C on Si's site near the interface of nitrided SiO2 on the polar faces of 4H-SiC, 3.2 Å into the 4H-SiC from interface 1, the Si face, (0001), of 4H-SiC against nitrided SiO2 by TASK (remark: one site in one model; the same calculation in HSE06 missed its lab check) -> +1/0 trap level above the valence band edge of 4H-SiC 0.34 eV, 0/-1 trap level above the valence band edge of 4H-SiC 2.21 eV